| formula | symmetry | system | functional | result | experiment |
|---|---|---|---|---|---|
| Mn2Co4GeSi | P4/mmm | (112) surface | DFT (r2SCAN) | surface energy σ 2.22 J m⁻² | - |
| forsterite (Mg2SiO4) | Pnma | - | DFT (r2SCAN) | crystal density 3.23 g/cm³; signed distance to the hull of all other phases (positive above) -28 meV per atom; atomization energy per atom 5.86 eV per atom | density 3.2 g/cm³ (forsterite) |
| Pd10In7 | Cm, no. 8 | - | a learned potential, on a structure that the potential relaxed and DFT didn't | equilibrium volume V0 from ML force field relaxation only (no DFT relaxation) 16.94 A^3/atom; E_f (MLIP energy and geometry, not DFT-relaxed) -0.599 eV per atom; MLIP energy above competing phases (MLIP-relaxed structure, no DFT relaxation) 37 meV per atom | - |
| CoNiGaAs | Pmn21 | - | DFT (r2SCAN) | net magnetic moment μ 0.00 μB per atom | - |
| NaSrNi2Ti8N12 | C2/m | - | DFT (r2SCAN) | V/N 10.9 A^3/atom | - |
| PtHf2S5 | P-1, no. 2 | - | r2SCAN+rVV10 | E_f -1.35 eV per atom | - |
| Na2HgZnAs2 | P21/m | - | r2SCAN+rVV10 | modulus of rigidity (G) 24 GPa; elastic modulus 62 GPa | - |
| ZnMoN2 | R3m, no. 160 | - | DFT (r2SCAN) | modulus of rigidity (G) 117 GPa; elastic modulus 305 GPa | - |